First-principles data

HSE06 gives a S(O) center (site 3 of 4) in triclinic Ge3PO4F3 (space group P1, no. 1) (doped with 25% sulfur) a calculated widest gap near the Fermi level of 4.323 eV and a calculated gap between filled and empty levels of 4.323 eV.
HSE06+D3(BJ) gives a Sb(Te) center in orthorhombic MoSTe (space group Pnma, no. 62) (sublattice concentration 1/8) a calculated widest gap near the Fermi level of 0.469 eV and a calculated gap between filled and empty levels of 0.000 eV.
LDA predicts that a Zn(Si) center (site 2 of 2) in moganite (SiO2) (sublattice concentration 1/18) has a calculated widest gap near the Fermi level of 5.211 eV and a calculated gap between filled and empty levels of 0.070 eV. In experiments on undoped SiO2 (α-quartz, P3121), the band gap is 8.9 eV.
HSE06 predicts that stannite Cu2CdSnS4 (space group I-42m) (remark: doubtful) has a calculated widest gap near the Fermi level of 1.189 eV. In experiments on it, the band gap is 1.29 eV (stannite, direct).
r²SCAN predicts that a N(P) center (site 3 of 4) in rhombohedral AlB3P4 (space group R3m, no. 160) (sublattice concentration 1/16) has a calculated widest gap near the Fermi level of 0.565 eV and a calculated gap between filled and empty levels of 0.565 eV.
HSE06 gives a Si(Ge) center in orthorhombic Ag2MgGeS4 (space group Pmn21, no. 31) (sublattice concentration 1/4) a calculated widest gap near the Fermi level of 2.353 eV and a calculated gap between filled and empty levels of 2.353 eV.
r2SCAN0 gives a Co(Sb) center in rhombohedral Sb2Te3 (space group R-3m, no. 166) (sublattice concentration 1/14) a calculated widest gap near the Fermi level of 1.353 eV and a calculated gap between filled and empty levels of 1.353 eV. Experimentally, undoped Sb2Te3 (tetradymite, R-3m) has a band gap of 0.3 eV (298 K).
WC gives monoclinic VNa3F6 a calculated widest gap near the Fermi level of 4.498 eV and a calculated gap between filled and empty levels of 0.000 eV.
HSE06 predicts that a La(Ti)^{×} center in orthorhombic TiZrLa2O7 (space group Imma, no. 74) (44-atom simulation cell) has a calculated widest gap near the Fermi level of 3.829 eV, a calculated gap between filled and empty levels of 0.657 eV, a net spin moment of the cell of 1 μB and a largest spin moment on one atom of 0.366 μB.
HSE06 gives tetragonal CuMgP (space group P4/nmm, no. 129) a calculated widest gap near the Fermi level of 0.684 eV and a calculated gap between filled and empty levels of 0.684 eV.
PBE0-1/3 predicts that a Na(Zn) center in rock salt ZnO (space group Fm-3m, no. 225) (sublattice concentration 1/27) (remark: doubtful: the k-mesh, or the interpolation on it, may be too coarse) has a calculated widest gap near the Fermi level of 3.708 eV. In experiments on undoped ZnO (phase not stated), the band gap is 3.37 eV (bulk literature value).
DD-RSH-CAM predicts that a Te(I) center (site 3 of 3) in triclinic InCuBrI3 (space group P1, no. 1) (sublattice concentration 1/15) (remark: doubtful) has a calculated widest gap near the Fermi level of 2.462 eV.
HSE06 predicts that Re substituting for Hf in cotunnite HfO2 (space group Pnma) (1 in 8) has a calculated widest gap near the Fermi level of 2.614 eV, a calculated gap between filled and empty levels of 2.614 eV and a net spin moment of the cell of 3 μB. Experimentally, undoped HfO2 (phase not stated) has a band gap of 5.8 eV (approximate).
DD-r2SCANH gives a Sc(Ca) center in hexagonal AlCa3Na3Sb4 (space group P63mc, no. 186) (sublattice concentration 1/12) (remark: doubtful) a calculated widest gap near the Fermi level of 0.503 eV, a calculated gap between filled and empty levels of 0.503 eV, a net spin moment of the cell of 1 μB and a largest spin moment on one atom of 0.383 μB.
r²SCAN gives a V(Cd)^{×} center (site 5 of 6) in monoclinic Cd6SSeTe4 (space group Cm, no. 8) (24-atom simulation cell) a calculated widest gap near the Fermi level of 1.371 eV and a calculated gap between filled and empty levels of 0.000 eV.
HSEsol gives a sheet of MnPdO4 a calculated widest gap near the Fermi level of 3.095 eV, a calculated gap between filled and empty levels of 3.095 eV and a largest spin moment on one atom of 2.844 μB.